Calculated properties

| formula | space group | theory | Voigt–Reuss–Hill shear modulus [GPa] | isotropic Young's modulus in the Voigt–Reuss–Hill (VRH) scheme [GPa] | single-crystal elastic constant C11 [GPa] | single-crystal elastic constant C12 [GPa] | single-crystal elastic constant C13 [GPa] |
|---|---|---|---|---|---|---|---|
| Al2TeSe | No. 186 | rev-vdW-DF2 | 15.95 | 39.93 | 77.71 | 20.61 | 9.05 |